First-principles data

α-antimony tritelluride, Mn incorporated on the Sb sublattice (MnSb); DFT-HSE06 (remark: this charge state isn't settled); distance between Mn and its nearest neighbor Te in the -1 charge state: 2.91 Å; Δr(Mn) from the lattice site, q = -1: 0.12 Å